Q: What does DD-PBE0 on HSE06 geometries give for substitutional Si on the Hf site neighboring substitutional Sn on the Hf site in m-HfO2 (spin-1/2 center with charge -1 and roughly C1 symmetry) (remark: this charge is never the stable one)?
A: The sum of Hf atomic spin populations is 0.05 electrons, the sum of O atomic spin populations is 0.53 electrons, the sum of Si atomic spin populations is 0.01 electrons and the sum of Sn atomic spin populations is 0.41 electrons.

Q: What does HSE06 give for substitutional W on the Hf site neighboring a Zr vacancy in HfZrO4 [#7] (spin-1/2 center of approximate C1 symmetry in the -1 charge state, polar o-phase, Hf and Zr ordered on alternate (001) planes) (remark: this charge is never the stable one)?
A: The sum of Hf atomic spin populations is 0.00 electrons, the sum of O atomic spin populations is 1.02 electrons, the sum of W atomic spin populations is 0.00 electrons and the sum of Zr atomic spin populations is -0.02 electrons.